Computed values

formula & symmetry & functional & remark & alloy formation enthalpy from the I$\bar{4}$ parent compounds ZnCd$_{4}$Se$_{5}$ and ZnCd$_{4}$S$_{5}$ [meV/atom] \\
\hline
ZnCd$_{4}$Se$_{2}$S$_{3}$ & C2 & LDA & doubtful: it includes the strain energy of another functional's geometry & 2.564 \\